Simulation summary

When Pt2CuAl intermetallic in I4/mmm is calculated with PET-OMAD-S (machine-learned potential), the shear modulus (Hill average) is 77.78 GPa, the Young's modulus (Hill average) is 206.8 GPa, the energy relative to the P4/mmm structure is -9.95 meV/atom, the Poisson's ratio (Hill average) is 0.329, the longitudinal speed of sound in a polycrystal is 4.562 km/s and the transverse speed of sound in a polycrystal is 2.303 km/s.